With r2SCAN molecular dynamics, we obtain for one impact of a neutral 25 eV He atom on rearranged form of bare β-Si3N4(0001) (incident along the normal, on a line that passes 1.78 Å from N 0.8 Å below the top and 0.46 Å from Si 1.9 Å below the top, slab at 0 K) (remark: not checked against measurements; the pseudopotentials make the closest collision's repulsion too low; one trajectory, not a mean) an outgoing kinetic energy of the scattered helium projectile of 16.52 eV, an E_out/E_in for reflected He of 66.1 %, a polar emission angle of reflected helium, measured from the target normal of 53 degrees and a scattering angle of reflected He relative to the incident direction of 127 degrees.